compound	symmetry	method	average DOS within approximately ±0.2 eV of the Fermi level [states/eV per atom]
orthorhombic As1 In4 N3	Pmm2	r2SCAN+D3(BJ)	0.083